non-crystalline Ga-Zn oxide of metal composition Ga:Zn = 1:2, O atom (bonded to 1 Ga and 3 Zn; 2.73 Å from the defect) at interstitial H (charge +1; as a hydroxyl; nearest metals Ga at 2.4 Å, Zn at 2.5 Å, Zn at 2.6 Å, Zn at 2.8 Å and Ga at 2.9 Å) | DFT (r2SCAN) (remark: such values missed their lab check; a learned potential made the glass; includes a lasting rearrangement of the glass) | ¹⁷O quadrupole coupling constant (C_Q) -3.23 MHz | EFG tensor asymmetry 0.79
amorphous Ga-Zn oxide (Ga:Zn = 1:1), O atom (bonded to 1 Ga and 2 Zn; 3.68 Å from the defect) at an O vacancy (charge 0; the missing O was bonded to 3 Ga; nearest metals Ga at 1.6 Å, Ga at 1.7 Å, Ga at 2.4 Å, Zn at 3.0 Å and Zn at 3.4 Å) | HSE06 on r2SCAN geometries (remark: such values missed their lab check; a learned potential made the glass) | ¹⁷O quadrupole coupling constant (C_Q) -4.52 MHz
non-crystalline In-Zn oxide of metal composition In:Zn = 1:1, O atom (bonded to 1 In and 3 Zn; 3.33 Å from the defect) at interstitial H (charge -1; as a hydroxyl; nearest metals Zn at 2.4 Å, Zn at 2.5 Å, Zn at 2.6 Å, Zn at 2.8 Å and In at 3.3 Å) | LAK on r2SCAN geometries (remark: such values missed their lab check; a learned potential made the glass; it may ionize in a larger cell; metals trap two of the electrons, and in HSE06 such forms are almost never as stable as charge +1) | ¹⁷O quadrupole coupling constant (C_Q) 2.94 MHz
a-InGaZnO4, O atom (bonded to 2 In and 2 Ga; 3.59 Å from the defect) at interstitial H (charge -1; as H on metal; nearest metals Ga at 1.7 Å, Zn at 1.7 Å, Zn at 2.7 Å, Ga at 3.3 Å and Ga at 3.3 Å) | DFT (r2SCAN) (remark: such values missed their lab check; a learned potential made the glass; usually not the lowest form at this charge; includes a lasting rearrangement of the glass) | ¹⁷O quadrupole coupling constant (C_Q) 2.58 MHz | EFG tensor asymmetry 0.22
amorphous In-Ga-Zn oxide (In:Ga:Zn = 3:1:1), O atom (bonded to 2 In and 2 Zn at 1.95 to 2.39 Å), defect-free, quenched sample 8 | DFT (r2SCAN) (remark: such values missed their lab check; a learned potential made the glass; the sign means little, as η is near 1) | ¹⁷O quadrupole coupling constant (C_Q) 3.49 MHz | EFG tensor asymmetry 0.94
a-InGaZnO (In:Ga:Zn = 1:1:4), O atom (bonded to 2 Ga and 2 Zn; 3.80 Å from the defect) at an O vacancy with one H 3.0 Å away (charge -1; as H on metal; the missing O was bonded to 1 In and 2 Zn; the metals nearest to the vacant site are In at 1.5 Å, Zn at 1.7 Å, Zn at 2.6 Å, Ga at 3.1 Å and Zn at 3.1 Å) | LAK on r2SCAN geometries (remark: such values missed their lab check; a learned potential made the glass; metals trap two of the electrons, and in HSE06 such forms are almost never as stable as charge +1) | ¹⁷O quadrupole coupling constant (C_Q) -2.47 MHz
non-crystalline In-Ga oxide of metal composition In:Ga = 1:2, O atom (bonded to 2 In and 2 Ga; 2.23 Å from the defect) at an O vacancy holding one H (charge -1; as H on metal; the missing O was bonded to 1 In and 3 Ga; nearest metals Ga at 1.4 Å, Ga at 2.0 Å, Ga at 2.3 Å, In at 3.1 Å and Ga at 3.3 Å) | DFT (r2SCAN) (remark: such values missed their lab check; a learned potential made the glass; metals trap two of the electrons, and in HSE06 such forms are almost never as stable as charge +1) | ¹⁷O quadrupole coupling constant (C_Q) 3.16 MHz | EFG tensor asymmetry 0.36
a-InGaZnO (In:Ga:Zn = 1:4:1), O atom (bonded to 2 Ga and 1 Zn; 3.35 Å from the defect) at interstitial H (charge -1; as H on metal; nearest metals Ga at 1.6 Å, Ga at 1.8 Å, Zn at 2.8 Å, Ga at 3.1 Å and In at 3.2 Å) | LAK on r2SCAN geometries (remark: such values missed their lab check; a learned potential made the glass; usually not the lowest form at this charge) | ¹⁷O quadrupole coupling constant (C_Q) 3.34 MHz
amorphous Ga2O3, O atom (bonded to 3 Ga; 3.20 Å from the defect) at interstitial H (charge -1; as H on metal; nearest metals Ga at 1.5 Å, Ga at 2.5 Å, Ga at 2.8 Å, Ga at 3.0 Å and Ga at 3.2 Å) | HSE06 on r2SCAN geometries (remark: such values missed their lab check; a learned potential made the glass; usually not the lowest form at this charge; includes a lasting rearrangement of the glass) | ¹⁷O quadrupole coupling constant (C_Q) 5.36 MHz
non-crystalline In-Ga oxide of metal composition In:Ga = 1:1, O atom (bonded to 3 Ga; 2.11 Å from the defect) at interstitial H (charge +1; as a hydroxyl; nearest metals Ga at 2.5 Å, In at 2.6 Å, In at 2.9 Å, Ga at 3.1 Å and Ga at 3.2 Å) | LAK on r2SCAN geometries (remark: such values missed their lab check; a learned potential made the glass; the sign means little, as η is near 1) | ¹⁷O quadrupole coupling constant (C_Q) -3.33 MHz
amorphous In-Zn oxide (In:Zn = 1:5), O atom (bonded to 1 In and 3 Zn at 1.94 to 2.24 Å) (the lower in coupling of 2 such), defect-free, quenched sample 5 | DFT (r2SCAN) (remark: such values missed their lab check; a learned potential made the glass) | ¹⁷O quadrupole coupling constant (C_Q) -1.92 MHz | EFG tensor asymmetry 0.46
amorphous In-Zn oxide (In:Zn = 1:2), O atom (bonded to 1 In and 3 Zn at 1.94 to 2.35 Å), defect-free, quenched sample 5 | HSE06 on r2SCAN geometries (remark: such values missed their lab check; a learned potential made the glass) | ¹⁷O quadrupole coupling constant (C_Q) -3.34 MHz
a-InGaZnO (In:Ga:Zn = 1:3:6), O atom (bonded to 1 Ga and 3 Zn; 3.81 Å from the defect) at an O vacancy with one H 3.6 Å away (charge -1; as H on metal; the missing O was bonded to 4 Zn; the metals nearest to the vacant site are Zn at 1.6 Å, In at 1.6 Å, Zn at 1.9 Å, Zn at 3.3 Å and Zn at 3.5 Å) | HSE06 on r2SCAN geometries (remark: such values missed their lab check; a learned potential made the glass; metals trap two of the electrons, and in HSE06 such forms are almost never as stable as charge +1) | ¹⁷O quadrupole coupling constant (C_Q) 3.24 MHz
non-crystalline Ga-Zn oxide of metal composition Ga:Zn = 1:5, O atom (bonded to 1 Ga and 3 Zn; 2.76 Å from the defect) at an O vacancy with one H 2.8 Å away (charge -1; as H on metal; the missing O was bonded to 1 Ga and 2 Zn; the metals nearest to the vacant site are Zn at 1.5 Å, Ga at 1.6 Å, Zn at 1.9 Å, Zn at 3.2 Å and Zn at 3.5 Å) | HSE06 on r2SCAN geometries (remark: such values missed their lab check; a learned potential made the glass; metals trap two of the electrons, and in HSE06 such forms are almost never as stable as charge +1) | ¹⁷O quadrupole coupling constant (C_Q) -4.88 MHz
a-InGaZnO (In:Ga:Zn = 2:3:1), O atom (bonded to 3 Ga at 1.83 to 1.96 Å), quenched, defect-free, sample ID 3 | HSE06 on r2SCAN geometries (remark: such values missed their lab check; a learned potential made the glass) | ¹⁷O quadrupole coupling constant (C_Q) 4.34 MHz
non-crystalline In-Zn oxide of metal composition In:Zn = 5:1, O atom (bonded to 3 In and 1 Zn at 1.99 to 2.37 Å) (the higher in coupling of 2 such), quenched, defect-free, sample ID 6 | DFT (r2SCAN) (remark: such values missed their lab check; a learned potential made the glass; the sign means little, as η is near 1) | ¹⁷O quadrupole coupling constant (C_Q) 3.28 MHz | EFG tensor asymmetry 0.95
amorphous In-Ga-Zn oxide (In:Ga:Zn = 1:1:2), O atom (bonded to 1 Ga and 2 Zn at 1.82 to 1.93 Å), defect-free, quenched sample 7 | HSE06 on r2SCAN geometries (remark: such values missed their lab check; a learned potential made the glass) | ¹⁷O quadrupole coupling constant (C_Q) 5.35 MHz
a-InGaZnO (In:Ga:Zn = 5:1:3), O atom (bonded to 2 In and 2 Zn; 3.23 Å from the defect) at interstitial H (charge -1; as H on metal; nearest metals In at 1.8 Å, In at 1.9 Å, Zn at 2.7 Å, Zn at 3.4 Å and In at 3.4 Å) | LAK on r2SCAN geometries (remark: such values missed their lab check; a learned potential made the glass; usually not the lowest form at this charge; includes a lasting rearrangement of the glass; the sign means little, as η is near 1) | ¹⁷O quadrupole coupling constant (C_Q) -2.20 MHz
amorphous In-Zn oxide (In:Zn = 2:1), O atom (bonded to 3 In and 1 Zn at 1.97 to 2.37 Å), defect-free, quenched sample 7 | DFT (r2SCAN) (remark: such values missed their lab check; a learned potential made the glass) | ¹⁷O quadrupole coupling constant (C_Q) -3.64 MHz | EFG tensor asymmetry 0.86
non-crystalline Ga-Zn oxide of metal composition Ga:Zn = 5:1, O atom (bonded to 2 Ga and 1 Zn at 1.87 to 1.96 Å), quenched, defect-free, sample ID 5 | DFT (r2SCAN) (remark: such values missed their lab check; a learned potential made the glass; the sign means little, as η is near 1) | ¹⁷O quadrupole coupling constant (C_Q) -3.73 MHz | EFG tensor asymmetry 0.94
a-InGaZnO (In:Ga:Zn = 1:3:2), O atom (bonded to 2 Ga and 2 Zn at 1.88 to 2.03 Å), quenched, defect-free, sample ID 6 | DFT (r2SCAN) (remark: such values missed their lab check; a learned potential made the glass; the sign means little, as η is near 1) | ¹⁷O quadrupole coupling constant (C_Q) 1.88 MHz | EFG tensor asymmetry 0.93
amorphous In-Ga-Zn oxide (In:Ga:Zn = 2:1:2), O atom (bonded to 2 In, 1 Ga and 1 Zn; 3.18 Å from the defect) at an O vacancy (charge 0; the missing O was bonded to 2 In and 1 Zn; nearest metals In at 1.7 Å, In at 1.9 Å, Zn at 2.0 Å, Zn at 2.9 Å and Ga at 3.6 Å) | LAK on r2SCAN geometries (remark: such values missed their lab check; a learned potential made the glass) | ¹⁷O quadrupole coupling constant (C_Q) 3.10 MHz
non-crystalline Ga-Zn oxide of metal composition Ga:Zn = 2:1, O atom (bonded to 2 Ga and 1 Zn; 3.91 Å from the defect) at an O vacancy (charge +2; the missing O was bonded to 2 Ga and 1 Zn; nearest metals Ga at 1.9 Å, Ga at 2.0 Å, Zn at 2.0 Å, Zn at 3.2 Å and Ga at 3.3 Å) | DFT (r2SCAN) (remark: such values missed their lab check; a learned potential made the glass; includes a lasting rearrangement of the glass) | ¹⁷O quadrupole coupling constant (C_Q) 5.77 MHz | EFG tensor asymmetry 0.58
amorphous In-Ga oxide (In:Ga = 2:1), O atom (bonded to 2 In and 1 Ga; 3.83 Å from the defect) at an O vacancy holding one H (charge -1; as H on metal; the missing O was bonded to 1 In and 2 Ga; nearest metals Ga at 1.8 Å, Ga at 2.0 Å, In at 2.4 Å, Ga at 2.8 Å and In at 3.1 Å) | LAK on r2SCAN geometries (remark: such values missed their lab check; a learned potential made the glass; it may ionize in a larger cell; metals trap two of the electrons, and in HSE06 such forms are almost never as stable as charge +1) | ¹⁷O quadrupole coupling constant (C_Q) 5.53 MHz